r2SCAN+rVV10 run on α-cristobalite SiO2(101) with 4.9 F per nm², etch step (*O)3SiF + CF4(g) → (*O)2SiF2 + *OCF3 (CF4 breaking the Si-O back bond), 1.63 nm² cell (remark: charges from the smooth valence density) finished: total Bader charge of the atoms that came from the gas (at the transition state) = -0.06 e, total Bader charge of the atoms that came from the gas (with the products adsorbed) = -0.27 e